{"formula": "4H-SiC", "case": "Mg atom occupying a Si lattice site, 4H, Si(k) site, q = -2, defect concentration 1×10²⁰ cm⁻³, free-carrier scattering neglected", "xc": "r2SCAN + T-matrix and Boltzmann transport", "remark": "this method missed its lab check on dopants that give free carriers", "mean phonon-defect scattering rate at 2 THz (mass perturbation only) [ns⁻¹]": 0.0013, "mean phonon-defect scattering rate at 3 THz (mass perturbation only) [ns⁻¹]": 0.0067, "mean phonon-defect scattering rate at 4 THz (mass perturbation only) [ns⁻¹]": 0.022, "mean phonon-defect scattering rate at 6 THz (mass perturbation only) [ns⁻¹]": 0.13, "mean phonon-defect scattering rate at 8 THz (mass perturbation only) [ns⁻¹]": 0.74, "mean phonon-defect scattering rate at 12 THz (mass perturbation only) [ns⁻¹]": 4.2}
{"formula": "corundum-type Ga2O3", "case": "F atom occupying an O lattice site, charge state +1, free-carrier scattering neglected, defect concentration 1 × 10²⁰ cm⁻³", "xc": "HSE06 (partly with r2SCAN force constants) + T-matrix and Boltzmann transport", "remark": "the same calculation in r2SCAN missed its lab check on dopants that give free carriers", "mean phonon-defect scattering rate at 1.5 THz (mass perturbation only) [ns⁻¹]": 0.00040, "mean phonon-defect scattering rate at 2 THz (mass perturbation only) [ns⁻¹]": 0.0012, "mean phonon-defect scattering rate at 3 THz (mass perturbation only) [ns⁻¹]": 0.0055, "mean phonon-defect scattering rate at 4 THz (mass perturbation only) [ns⁻¹]": 0.012, "mean phonon-defect scattering rate at 6 THz (mass perturbation only) [ns⁻¹]": 0.011, "mean phonon-defect scattering rate at 8 THz (mass perturbation only) [ns⁻¹]": 0.94}
{"formula": "C", "sg": "#227", "case": "substitutional Fe, with 1 × 10²⁰ cm⁻³ of charge-neutral defects", "xc": "PBEsol (partly with r2SCAN force constants) + T-matrix and Boltzmann transport", "remark": "the same calculation in r2SCAN missed its lab check; from a small supercell, whose images affect the defect strongly", "mean phonon-defect scattering rate at 4 THz (mass perturbation only) [ns⁻¹]": 0.76, "mean phonon-defect scattering rate at 6 THz (mass perturbation only) [ns⁻¹]": 5.8, "mean phonon-defect scattering rate at 8 THz (mass perturbation only) [ns⁻¹]": 38, "mean phonon-defect scattering rate at 12 THz (mass perturbation only) [ns⁻¹]": 330, "mean phonon-defect scattering rate at 16 THz (mass perturbation only) [ns⁻¹]": 83, "mean phonon-defect scattering rate at 24 THz (mass perturbation only) [ns⁻¹]": 76}
{"formula": "zinc-blende InP", "sg": "#216", "case": "C atom occupying an In lattice site, q = 0, 1 unpaired e⁻, off-site C, n_def = 1 × 10²⁰ cm⁻³", "xc": "PBEsol (partly with r2SCAN force constants) + T-matrix and Boltzmann transport", "remark": "the same calculation in r2SCAN missed its lab check; leaves out scattering by the defect's spin or reorientation", "mean phonon-defect scattering rate at 0.5 THz (mass perturbation only) [ns⁻¹]": 0.045, "mean phonon-defect scattering rate at 1 THz (mass perturbation only) [ns⁻¹]": 0.80, "mean phonon-defect scattering rate at 1.5 THz (mass perturbation only) [ns⁻¹]": 5.5, "mean phonon-defect scattering rate at 2 THz (mass perturbation only) [ns⁻¹]": 27, "mean phonon-defect scattering rate at 3 THz (mass perturbation only) [ns⁻¹]": 210}
{"formula": "wurtzite InN", "sg": "#186", "case": "Ge atom occupying an In lattice site, charge state +1, free-carrier scattering neglected, defect concentration 1 × 10²⁰ cm⁻³", "xc": "HSE06 (partly with r2SCAN force constants) + T-matrix and Boltzmann transport", "remark": "the same calculation in r2SCAN missed its lab check on dopants that give free carriers", "mean phonon-defect scattering rate at 0.5 THz (mass perturbation only) [ns⁻¹]": 0.0024, "mean phonon-defect scattering rate at 1 THz (mass perturbation only) [ns⁻¹]": 0.038, "mean phonon-defect scattering rate at 1.5 THz (mass perturbation only) [ns⁻¹]": 0.20, "mean phonon-defect scattering rate at 2 THz (mass perturbation only) [ns⁻¹]": 0.65, "mean phonon-defect scattering rate at 3 THz (mass perturbation only) [ns⁻¹]": 7.4, "mean phonon-defect scattering rate at 4 THz (mass perturbation only) [ns⁻¹]": 18}
{"formula": "zinc-blende GaSb", "sg": "F-43m", "case": "Zn on Ga's site, charge -1, no free-carrier scattering, 1e20 defects/cm³", "xc": "PBEsol (partly with r2SCAN force constants) + T-matrix and Boltzmann transport", "remark": "the same calculation in r2SCAN missed its lab check on dopants that give free carriers; the host's gap nearly or wholly closes in this functional", "mean phonon-defect scattering rate at 0.5 THz (mass perturbation only) [ns⁻¹]": 9.1e-05, "mean phonon-defect scattering rate at 1 THz (mass perturbation only) [ns⁻¹]": 0.0025, "mean phonon-defect scattering rate at 1.5 THz (mass perturbation only) [ns⁻¹]": 0.056, "mean phonon-defect scattering rate at 2 THz (mass perturbation only) [ns⁻¹]": 0.073, "mean phonon-defect scattering rate at 3 THz (mass perturbation only) [ns⁻¹]": 0.011}
{"formula": "diamond cubic Si", "case": "substitutional H, 1E20 defects/cm3 of charge +1, H shifted off its lattice site (interstitial-like, adjacent vacancy), phonon scattering by carriers not included", "xc": "PBEsol (partly with r2SCAN force constants) + T-matrix and Boltzmann transport", "remark": "the same calculation in r2SCAN missed its lab check on dopants that give free carriers; from a small supercell, whose images affect the defect strongly; rough, as an atom is too loosely held to be harmonic; sensitive to a small gap between the defect's levels", "mean phonon-defect scattering rate at 1 THz (mass perturbation only) [ns⁻¹]": 0.029, "mean phonon-defect scattering rate at 1.5 THz (mass perturbation only) [ns⁻¹]": 0.15, "mean phonon-defect scattering rate at 2 THz (mass perturbation only) [ns⁻¹]": 0.48, "mean phonon-defect scattering rate at 3 THz (mass perturbation only) [ns⁻¹]": 3.9, "mean phonon-defect scattering rate at 4 THz (mass perturbation only) [ns⁻¹]": 17, "mean phonon-defect scattering rate at 6 THz (mass perturbation only) [ns⁻¹]": 74}
{"formula": "zinc-blende GeSi", "sg": "F-43m", "case": "Er on Si's site, ordered model, charge +1, Er relaxed off the site, no free-carrier scattering, 1e20 defects/cm³", "xc": "HSE06 (partly with r2SCAN force constants) + T-matrix and Boltzmann transport", "remark": "the same calculation in r2SCAN missed its lab check on dopants that give free carriers; rough, as its electronic state depends on the k-points; the real, disordered material conducts heat much less well", "mean phonon-defect scattering rate at 0.5 THz (mass perturbation only) [ns⁻¹]": 0.037, "mean phonon-defect scattering rate at 1 THz (mass perturbation only) [ns⁻¹]": 0.78, "mean phonon-defect scattering rate at 1.5 THz (mass perturbation only) [ns⁻¹]": 7.3, "mean phonon-defect scattering rate at 2 THz (mass perturbation only) [ns⁻¹]": 89, "mean phonon-defect scattering rate at 3 THz (mass perturbation only) [ns⁻¹]": 57, "mean phonon-defect scattering rate at 4 THz (mass perturbation only) [ns⁻¹]": 34}
{"formula": "alpha-Al2O3", "sg": "#167", "case": "La atom occupying an Al lattice site, neutral, La relaxed off-center, defect concentration 1 × 10²⁰ cm⁻³", "xc": "HSE06 (partly with r2SCAN force constants) + T-matrix and Boltzmann transport", "remark": "the same calculation in r2SCAN missed its lab check", "mean phonon-defect scattering rate at 2 THz (mass perturbation only) [ns⁻¹]": 1.9, "mean phonon-defect scattering rate at 3 THz (mass perturbation only) [ns⁻¹]": 20, "mean phonon-defect scattering rate at 4 THz (mass perturbation only) [ns⁻¹]": 240, "mean phonon-defect scattering rate at 6 THz (mass perturbation only) [ns⁻¹]": 110, "mean phonon-defect scattering rate at 8 THz (mass perturbation only) [ns⁻¹]": 73, "mean phonon-defect scattering rate at 12 THz (mass perturbation only) [ns⁻¹]": 42}
{"formula": "2H-AlN", "case": "Ti atom occupying an Al lattice site, charge state +1, free-carrier scattering neglected, defect concentration 1 × 10²⁰ cm⁻³", "xc": "HSE06 (partly with r2SCAN force constants) + T-matrix and Boltzmann transport", "remark": "the same calculation in r2SCAN missed its lab check on dopants that give free carriers", "mean phonon-defect scattering rate at 2 THz (mass perturbation only) [ns⁻¹]": 0.075, "mean phonon-defect scattering rate at 3 THz (mass perturbation only) [ns⁻¹]": 0.44, "mean phonon-defect scattering rate at 4 THz (mass perturbation only) [ns⁻¹]": 1.7, "mean phonon-defect scattering rate at 6 THz (mass perturbation only) [ns⁻¹]": 22, "mean phonon-defect scattering rate at 8 THz (mass perturbation only) [ns⁻¹]": 41, "mean phonon-defect scattering rate at 12 THz (mass perturbation only) [ns⁻¹]": 32}
{"formula": "zinc indium gallium oxide ZnInGaO4", "sg": "#160", "case": "As atom occupying a Zn lattice site, ordered model, q = +1, n_def = 1×10²⁰ cm⁻³, without phonon-carrier scattering", "xc": "PBEsol (partly with r2SCAN force constants) + T-matrix and Boltzmann transport", "remark": "the same calculation in r2SCAN missed its lab check on dopants that give free carriers; the real, disordered material conducts heat much less well; rough, as it relaxed to another structure than r2SCAN's; that move may be an artifact of one k-point", "mean phonon-defect scattering rate at 0.5 THz (mass perturbation only) [ns⁻¹]": 0.00012, "mean phonon-defect scattering rate at 1 THz (mass perturbation only) [ns⁻¹]": 0.0021, "mean phonon-defect scattering rate at 1.5 THz (mass perturbation only) [ns⁻¹]": 0.012, "mean phonon-defect scattering rate at 2 THz (mass perturbation only) [ns⁻¹]": 0.063, "mean phonon-defect scattering rate at 3 THz (mass perturbation only) [ns⁻¹]": 1.2, "mean phonon-defect scattering rate at 4 THz (mass perturbation only) [ns⁻¹]": 3.6}
{"formula": "rutile SnO2", "case": "Ti atom occupying a Sn lattice site, with 1 × 10²⁰ cm⁻³ of charge-neutral defects", "xc": "HSE06 (partly with r2SCAN force constants) + T-matrix and Boltzmann transport", "remark": "the same calculation in r2SCAN missed its lab check", "mean phonon-defect scattering rate at 1.5 THz (mass perturbation only) [ns⁻¹]": 0.26, "mean phonon-defect scattering rate at 2 THz (mass perturbation only) [ns⁻¹]": 0.87, "mean phonon-defect scattering rate at 3 THz (mass perturbation only) [ns⁻¹]": 5.2, "mean phonon-defect scattering rate at 4 THz (mass perturbation only) [ns⁻¹]": 23, "mean phonon-defect scattering rate at 6 THz (mass perturbation only) [ns⁻¹]": 48, "mean phonon-defect scattering rate at 8 THz (mass perturbation only) [ns⁻¹]": 33}
{"formula": "cubic AlSb", "case": "Sn atom occupying a Sb lattice site, charge state -1, free-carrier scattering neglected, defect concentration 1 × 10²⁰ cm⁻³", "xc": "PBEsol (partly with r2SCAN force constants) + T-matrix and Boltzmann transport", "remark": "the same calculation in r2SCAN missed its lab check on dopants that give free carriers; the change in the bonds probably reaches beyond the atoms calculated", "mean phonon-defect scattering rate at 0.5 THz (mass perturbation only) [ns⁻¹]": 5.3e-05, "mean phonon-defect scattering rate at 1 THz (mass perturbation only) [ns⁻¹]": 0.0012, "mean phonon-defect scattering rate at 1.5 THz (mass perturbation only) [ns⁻¹]": 0.019, "mean phonon-defect scattering rate at 2 THz (mass perturbation only) [ns⁻¹]": 0.069, "mean phonon-defect scattering rate at 3 THz (mass perturbation only) [ns⁻¹]": 0.039}
{"formula": "alpha-BeO", "case": "B atom occupying a Be lattice site, charge state -1, off-center B, free-carrier scattering neglected, defect concentration 1×10²⁰ cm⁻³", "xc": "PBEsol (partly with r2SCAN force constants) + T-matrix and Boltzmann transport", "remark": "the same calculation in r2SCAN missed its lab check on dopants that give free carriers", "mean phonon-defect scattering rate at 3 THz (mass perturbation only) [ns⁻¹]": 0.0021, "mean phonon-defect scattering rate at 4 THz (mass perturbation only) [ns⁻¹]": 0.0068, "mean phonon-defect scattering rate at 6 THz (mass perturbation only) [ns⁻¹]": 0.038, "mean phonon-defect scattering rate at 8 THz (mass perturbation only) [ns⁻¹]": 0.15, "mean phonon-defect scattering rate at 12 THz (mass perturbation only) [ns⁻¹]": 1.0, "mean phonon-defect scattering rate at 16 THz (mass perturbation only) [ns⁻¹]": 0.97}
{"formula": "monoclinic HfO2", "sg": "P21/c", "case": "Sc on Hf's site, charge -1, no free-carrier scattering, 1e20 defects/cm³", "xc": "r2SCAN + T-matrix and Boltzmann transport", "remark": "this method missed its lab check on dopants that give free carriers; the host's anharmonic force constants fit less well than usual", "mean phonon-defect scattering rate at 1.5 THz (mass perturbation only) [ns⁻¹]": 0.59, "mean phonon-defect scattering rate at 2 THz (mass perturbation only) [ns⁻¹]": 1.8, "mean phonon-defect scattering rate at 3 THz (mass perturbation only) [ns⁻¹]": 11, "mean phonon-defect scattering rate at 4 THz (mass perturbation only) [ns⁻¹]": 35, "mean phonon-defect scattering rate at 6 THz (mass perturbation only) [ns⁻¹]": 49, "mean phonon-defect scattering rate at 8 THz (mass perturbation only) [ns⁻¹]": 25}
{"formula": "α-GaN", "case": "Ge atom occupying a Ga lattice site, charge state +1, free-carrier scattering neglected, defect concentration 1 × 10²⁰ cm⁻³", "xc": "r2SCAN + T-matrix and Boltzmann transport", "remark": "this method missed its lab check on dopants that give free carriers", "mean phonon-defect scattering rate at 1 THz (mass perturbation only) [ns⁻¹]": 8e-05, "mean phonon-defect scattering rate at 1.5 THz (mass perturbation only) [ns⁻¹]": 0.00042, "mean phonon-defect scattering rate at 2 THz (mass perturbation only) [ns⁻¹]": 0.0014, "mean phonon-defect scattering rate at 3 THz (mass perturbation only) [ns⁻¹]": 0.0093, "mean phonon-defect scattering rate at 4 THz (mass perturbation only) [ns⁻¹]": 0.057, "mean phonon-defect scattering rate at 6 THz (mass perturbation only) [ns⁻¹]": 0.24}
{"formula": "c-BN", "case": "Ti atom occupying a B lattice site, charge state +1, free-carrier scattering neglected, defect concentration 1 × 10²⁰ cm⁻³", "xc": "PBEsol (partly with r2SCAN force constants) + T-matrix and Boltzmann transport", "remark": "the same calculation in r2SCAN missed its lab check on dopants that give free carriers; from a small supercell, whose images affect the defect strongly", "mean phonon-defect scattering rate at 3 THz (mass perturbation only) [ns⁻¹]": 0.24, "mean phonon-defect scattering rate at 4 THz (mass perturbation only) [ns⁻¹]": 0.87, "mean phonon-defect scattering rate at 6 THz (mass perturbation only) [ns⁻¹]": 7.2, "mean phonon-defect scattering rate at 8 THz (mass perturbation only) [ns⁻¹]": 56, "mean phonon-defect scattering rate at 12 THz (mass perturbation only) [ns⁻¹]": 180, "mean phonon-defect scattering rate at 16 THz (mass perturbation only) [ns⁻¹]": 74}
{"formula": "zinc-blende AlAs", "sg": "#216", "case": "Ru atom occupying an Al lattice site, charge state +1, free-carrier scattering neglected, defect concentration 1 × 10²⁰ cm⁻³", "xc": "r2SCAN + T-matrix and Boltzmann transport", "remark": "this method missed its lab check on dopants that give free carriers", "mean phonon-defect scattering rate at 0.5 THz (mass perturbation only) [ns⁻¹]": 0.016, "mean phonon-defect scattering rate at 1 THz (mass perturbation only) [ns⁻¹]": 0.33, "mean phonon-defect scattering rate at 1.5 THz (mass perturbation only) [ns⁻¹]": 2.8, "mean phonon-defect scattering rate at 2 THz (mass perturbation only) [ns⁻¹]": 24, "mean phonon-defect scattering rate at 3 THz (mass perturbation only) [ns⁻¹]": 41, "mean phonon-defect scattering rate at 4 THz (mass perturbation only) [ns⁻¹]": 25}
{"formula": "magnesium oxide MgO", "sg": "#225", "case": "Zr atom occupying a Mg lattice site, charge state +2, free-carrier scattering neglected, defect concentration 1 × 10²⁰ cm⁻³", "xc": "HSE06 (partly with r2SCAN force constants) + T-matrix and Boltzmann transport", "remark": "the same calculation in r2SCAN missed its lab check on dopants that give free carriers", "mean phonon-defect scattering rate at 2 THz (mass perturbation only) [ns⁻¹]": 0.98, "mean phonon-defect scattering rate at 3 THz (mass perturbation only) [ns⁻¹]": 9.1, "mean phonon-defect scattering rate at 4 THz (mass perturbation only) [ns⁻¹]": 93, "mean phonon-defect scattering rate at 6 THz (mass perturbation only) [ns⁻¹]": 110, "mean phonon-defect scattering rate at 8 THz (mass perturbation only) [ns⁻¹]": 31, "mean phonon-defect scattering rate at 12 THz (mass perturbation only) [ns⁻¹]": 20}
{"formula": "wurtzite ZnO", "sg": "#186", "case": "As atom occupying a Zn lattice site, charge state +1, free-carrier scattering neglected, defect concentration 1 × 10²⁰ cm⁻³", "xc": "r2SCAN + T-matrix and Boltzmann transport", "remark": "this method missed its lab check on dopants that give free carriers", "mean phonon-defect scattering rate at 1.5 THz (mass perturbation only) [ns⁻¹]": 0.023, "mean phonon-defect scattering rate at 2 THz (mass perturbation only) [ns⁻¹]": 0.090, "mean phonon-defect scattering rate at 3 THz (mass perturbation only) [ns⁻¹]": 1.3, "mean phonon-defect scattering rate at 4 THz (mass perturbation only) [ns⁻¹]": 1.5}
{"formula": "m-ZrO2", "case": "As atom occupying a Zr lattice site, charge state -1, free-carrier scattering neglected, defect concentration 1 × 10²⁰ cm⁻³", "xc": "HSE06 (partly with r2SCAN force constants) + T-matrix and Boltzmann transport", "remark": "the same calculation in r2SCAN missed its lab check on dopants that give free carriers; the host's anharmonic force constants fit less well than usual", "mean phonon-defect scattering rate at 1.5 THz (mass perturbation only) [ns⁻¹]": 0.016, "mean phonon-defect scattering rate at 2 THz (mass perturbation only) [ns⁻¹]": 0.051, "mean phonon-defect scattering rate at 3 THz (mass perturbation only) [ns⁻¹]": 0.36, "mean phonon-defect scattering rate at 4 THz (mass perturbation only) [ns⁻¹]": 1.4, "mean phonon-defect scattering rate at 6 THz (mass perturbation only) [ns⁻¹]": 4.5, "mean phonon-defect scattering rate at 8 THz (mass perturbation only) [ns⁻¹]": 4.3}
{"formula": "zinc-blende GaP", "case": "O atom occupying a P lattice site, charge state +1, free-carrier scattering neglected, defect concentration 1 × 10²⁰ cm⁻³", "xc": "r2SCAN + T-matrix and Boltzmann transport", "remark": "this method missed its lab check on dopants that give free carriers", "mean phonon-defect scattering rate at 0.5 THz (mass perturbation only) [ns⁻¹]": 0.00041, "mean phonon-defect scattering rate at 1 THz (mass perturbation only) [ns⁻¹]": 0.0070, "mean phonon-defect scattering rate at 1.5 THz (mass perturbation only) [ns⁻¹]": 0.039, "mean phonon-defect scattering rate at 2 THz (mass perturbation only) [ns⁻¹]": 0.15, "mean phonon-defect scattering rate at 3 THz (mass perturbation only) [ns⁻¹]": 1.4}
{"formula": "bixbyite In2O3", "sg": "Ia-3", "case": "P on O's site, charge +1, P relaxed off the site, no free-carrier scattering, 1e20 defects/cm³", "xc": "HSE06 (partly with r2SCAN force constants) + T-matrix and Boltzmann transport", "remark": "the same calculation in r2SCAN missed its lab check on dopants that give free carriers", "mean phonon-defect scattering rate at 0.5 THz (mass perturbation only) [ns⁻¹]": 0.00025, "mean phonon-defect scattering rate at 1 THz (mass perturbation only) [ns⁻¹]": 0.0038, "mean phonon-defect scattering rate at 1.5 THz (mass perturbation only) [ns⁻¹]": 0.019, "mean phonon-defect scattering rate at 2 THz (mass perturbation only) [ns⁻¹]": 0.059, "mean phonon-defect scattering rate at 3 THz (mass perturbation only) [ns⁻¹]": 0.23, "mean phonon-defect scattering rate at 4 THz (mass perturbation only) [ns⁻¹]": 0.29}
{"formula": "β-Si3N4", "sg": "#176", "case": "P atom occupying a N lattice site, 6h N site, charge +1, 1 unpaired electron, no free-carrier scattering, 1e20 defects/cm³", "xc": "PBEsol (partly with r2SCAN force constants) + T-matrix and Boltzmann transport", "remark": "the same calculation in r2SCAN missed its lab check on dopants that give free carriers; leaves out scattering by the defect's spin or reorientation; this method makes the pure crystal's conductivity far too high; rough, as an atom is too loosely held to be harmonic", "mean phonon-defect scattering rate at 2 THz (mass perturbation only) [ns⁻¹]": 0.064, "mean phonon-defect scattering rate at 3 THz (mass perturbation only) [ns⁻¹]": 0.53, "mean phonon-defect scattering rate at 4 THz (mass perturbation only) [ns⁻¹]": 1.4, "mean phonon-defect scattering rate at 6 THz (mass perturbation only) [ns⁻¹]": 30, "mean phonon-defect scattering rate at 8 THz (mass perturbation only) [ns⁻¹]": 33, "mean phonon-defect scattering rate at 12 THz (mass perturbation only) [ns⁻¹]": 23}